DFT results

At the DFT (LDA) level, a two-dimensional crystal of ordered SnS<sub>1.5</sub>Se<sub>0.5</sub> (Cm) (2-layer slab) (remark: doubtful) shows an electron affinity of 5.73 eV.
According to DFT-HSE06, Y<sub>3</sub>Sb<sub>2</sub>Te (P-3m1) (remark: doubtful: it includes the strain energy of another functional's geometry) has a formation energy of -1.50 eV/atom.
According to DFT-r2SCAN, CoNi<sub>2</sub>Ga<sub>6</sub> (P-3m1) has a density of states within about 0.4 eV of the Fermi level of 0.490 states/eV per atom.
At the DFT (LDA) level, a Na-for-Ge substitution (Na<sub>Ge</sub>) in Sc<sub>5</sub>Ge<sub>3</sub> (P6<sub>3</sub>/mcm) (1 out of 12) (remark: doubtful: it includes the strain energy of another functional's geometry) shows a substitution energy of 4.49 eV.
At the rVV10 level, Cl substituting for Se (site 1 of 2) in Mo2SeTe3 (P1) (1 in 4) (remark: doubtful) shows a substitution energy of 0.39 eV.
According to DFT (LDA), cobalt digermanide(100) (C2/m) (14.4 Å thick film) has a density of states within about 0.2 eV of the Fermi level of 0.503 states/eV per atom.
According to DFT-r2SCAN, the (110) surface of Co2NiGa3 (P4/mmm) (3.9 Å film) has a surface energy of 1.30 J/m2.
According to HSE06+D3, a Te-for-Se substitution (Te<sub>Se</sub>) (3-fold site) in As<sub>2</sub>SSe<sub>2</sub> (C2/m) (1 out of 12) has a lattice constant a of 13.98 Å, a lattice constant b of 3.657 Å, a lattice constant c of 9.548 Å, a mean distance from the doped site to its 3 nearest neighbours of 2.760 Å and a change in volume per atom of 0.927 %.
At the DFT-r2SCAN level, an Ag-for-Ru substitution (Ag<sub>Ru</sub>) (site 3 of 3) in MgY<sub>6</sub>Ru<sub>5</sub> (C2/m) (1 out of 10) shows a substitution energy of -0.30 eV.
At the DFT-HSE06 level, a two-dimensional crystal of GeTiSe<sub>3</sub> (R-3) (2-layer slab) shows an ionization potential of 5.41 eV.
At the DFT-HSE06 level, In<sub>3</sub>Ga<sub>4</sub>AsSb<sub>6</sub> (Cm) shows a calculated gap between filled and empty levels of 0.016 eV.
At the DFT-r2SCAN level, Sc<sub>3</sub>Zn<sub>2</sub>In(110) (P4/mmm) (11.7 Å thick film) shows a surface energy of 1.32 J/m2.
At the HSE12s level, a two-dimensional crystal of ordered GaTe<sub>0.5</sub>S<sub>0.5</sub> shows an electron affinity of 3.93 eV.
At the DFT-HSE06 level, Ti<sub>3</sub>SiC (Pnma) shows a density of states within about 0.4 eV of the Fermi level of 0.424 states/eV per atom.
At the DFT-r2SCAN level, LuScCu<sub>2</sub>O<sub>2</sub>SeS (Imm2) shows a hole mass (harmonic mean over directions) of 0.723 m_e.
According to DFT-HSE06, a neutral vacancy on the O sublattice (V<sub>O</sub>) (site 3 of 6) in MgZnSn<sub>3</sub>O<sub>8</sub> (Cm) (26-site supercell) has a calculated widest gap near the Fermi level of 2.477 eV and a calculated gap between filled and empty levels of 2.477 eV.